Calculated properties

Fr2BaSrF6 (Fm-3m, no. 225); DFT-HSE06; calculated energy band gap: 7.44 eV
Pd2CuIn (P4/mmm), on the lattice of Ag2CuIn; DFT-r2SCAN; average nearest-neighbor distance: 2.840 angstrom; ⟨d⟩ from the Pd site to its 12 NNs: 2.883 angstrom
NiRhF6 (R-3, no. 148), constrained to the ZnRhF6 lattice; DFT-r2SCAN; lowest zone-center optical phonon frequency (negative if imaginary): 133.2 cm^-1
TiHfTaSe6 (P3m1, no. 156); rVV10; formation energy from the elements: -1.01 eV per atom